Simulation summary

With hybrid DFT (HSE06), we obtain for Au_{Si} in zinc-blende carborundum (3C polytype, charge +1, spin 1, about C1 symmetry, nucleus: C with 4 Si at 1.88 to 1.89 Å, 6.38 Å from the atom with the most spin) (remark: the ground state is unsure) an isotropic ¹³C hyperfine coupling constant of 6.39 MHz, a dipolar part of the ¹³C hyperfine interaction, (A∥ − A_iso)/2 of 1.74 MHz, a spin density integrated over the atom's Voronoi cell of 0.031 electrons, an integrated s spin density inside the atomic PAW sphere of 0.002 electrons and a p contribution to the site's PAW-sphere spin magnetisation of 0.018 electrons.